Calculations on gaseous MoCpH(CO)2 (name: dicarbonyl(cyclopentadienyl)hydridomolybdenum) with ωB97X-D3(BJ) (remark: a ground state's spin is unsure) yield a zero-point vibrational energy of 2.986 eV.
Calculations on an O atom (bonded to C, and to Si of the surface) of intact adsorbed CO on bare β-Si3N4(0001) (coverage 0.67 per nm²) with PBEsol ΔSCF on r2SCAN+rVV10 geometries (remark: its lab check passed, but had no case like this; the surface is metastable, as it has a lower form; less sure, as electrons probably drifted into a level that the hole pulls down) yield a binding energy Eb of the oxygen 1s level with respect to the vacuum level of the surface without adsorbates (calibrated to one measured line) of 538.56 eV.
Calculations on surface-bound CH3O on the mixed Al/Ni-terminated (110) plane of NiAl (surface cell area 0.94 nm²) with optB88-vdW//rev-vdW-DF2 (remark: not checked against measurements; the surface itself rearranges; at best metastable in rev-vdW-DF2) yield an E_f/adsorbate (mean) at 11.7 per nm², gas references CH4, H2O and H2 of 0.46 eV.
With PBEsol + non-self-consistent spin-orbit coupling on rescaled r2SCAN geometries, we obtain for a suspended (10-10)-oriented film, 1.68 nm in thickness, of molybdenum phosphide (MoP) [#187] ([0001] transport at 300 K, 12 atomic planes, top and bottom surfaces differ, upper one terminated by P) (remark: not checked against measurements) a ballistic-limit G/W (chemical potential shift Δμ = -0.2 eV) of 12.5 G₀/nm, a ballistic-limit G/W (chemical potential shift Δμ = -0.1 eV) of 13.1 G₀/nm, a ballistic-limit G/W (chemical potential shift Δμ = +0.1 eV) of 11.4 G₀/nm and a ballistic-limit G/W (chemical potential shift Δμ = +0.2 eV) of 11.2 G₀/nm.
Calculations on Cl-atom loss on electron ionization of gaseous MoCl3 (products: MoCl2⁺ + Cl + 2 e⁻) with CCSD(T)//ωB97X-D3(BJ) (remark: not checked against measurements) yield a thermochemical threshold at 0 K of 12.55 eV.
With DFT-PBEsol, we obtain for Ag at the Σ3 (111) symmetric tilt boundary about [1-10] in bcc Mo (areal solute density 1.45 atoms/nm²) (remark: the same calculation in r2SCAN missed its lab check) a segregation energy at the most favorable segregation site, referenced to the lowest-energy bulk Mo site (negative means segregation is favorable) of -1.16 eV.
With transition-state theory on optB88-vdW//r2SCAN+rVV10, we obtain for the reaction Hf(MeCp)2Me(OMe) → Hf(MeCp)2(OMe)* + Me* (Hf(MeCp)2Me(OMe) = methoxo(methyl)bis(methylcyclopentadienyl)hafnium) on bare cubic TaN(100), distorted (1.54 nm² supercell, gas pressure 10 Pa) (remark: r2SCAN+rVV10 missed its lab check on sticking probabilities; a structure isn't fully relaxed; its electronic state is in doubt; no saddle was found; the ideal slab's distortion is peculiar to this cell) a lg(rf / s⁻¹) per site, reverse reaction excluded, T = 250 °C of 4.1.
With DFT (r2SCAN), we obtain for K_Ga in β-gallium oxide (4i Wyckoff site, 6 O neighbours, mean distance 2.00 Å) a Q_Bader(K), q = -2 of 0.78 e.
Calculations on beta-Sr2GeN2 (relaxed using the r2SCAN functional, a the shortest axis and c the longest) with DFT-PBEsol (remark: its Fermi surface is small, so slight doping could change this greatly) yield a ballistic conductance per unit area across the (001) plane of 0.0223 ×10¹⁵ S/m², a ballistic conductance per unit area across the (100) plane of 0.0341 ×10¹⁵ S/m², a ballistic conductance per unit area across the (010) plane of 0.00973 ×10¹⁵ S/m², a ballistic conductance per unit area across the (110) plane of 0.0312 ×10¹⁵ S/m², a ballistic conductance per unit area across the (101) plane of 0.0328 ×10¹⁵ S/m² and a ballistic conductance per unit area across the (011) plane of 0.0176 ×10¹⁵ S/m².
With optB88-vdW//r2SCAN+rVV10, we obtain for the reaction Si-H* + SiH2I2 → Si-I* + SiH3I on Si(100)-(2×1), with one H on each dimer atom (1.18 nm² cell) (remark: r2SCAN+rVV10 missed its lab check on barriers) an activation energy from the adsorbed state of 1.34 eV and a TS energy relative to separated reactants of 0.84 eV.
With r2SCAN+rVV10, we obtain for a ferroelectric o-phase (Pca21) Hf0.5Zr0.5O2 (001) layer between two grounded W-terminated WN (0001) contacts (monodomain ordered-alloy ferroelectric 8 cation layers thick, NiAs-type WN constrained to its in-plane lattice, abrupt interfaces, polarization with respect to Fm-3m fluorite) (remark: not checked against measurements; the electrode is strained by up to 7.2%) a polarization along the film normal for the mid-film structure at zero electric field, with respect to cubic fluorite of 55.2 μC cm⁻², a dielectric displacement at the film centre of 55.1 μC cm⁻² and a mid-film strain along the film normal, referenced to bulk with identical in-plane lattice constants of -0.2 %.
With DFT (r2SCAN), we obtain for a suspended (110)-oriented film, 1.91 nm in thickness, of IrAl [#221] (9 ML thick) (remark: not checked against measurements) a formation energy per atom relative to the parent bulk crystal at 0 K of 0.173 eV/atom and an excess energy normalized by the nominal surface area at 0 K of 1.97 J/m2.